DFT results

We ran PBEsol on MoNiP2 (P-3m1) (+1.6% biaxial strain in the (0001) plane, other dimensions held) and found that its near-Fermi-level density of states (DOS, window half-width ≈ 0.2 eV) is 0.286 states/eV per atom, its E_strained − E_unstrained is 9.095 meV per atom and its mean in-plane normal stress in the tension-positive convention is 6.875 GPa.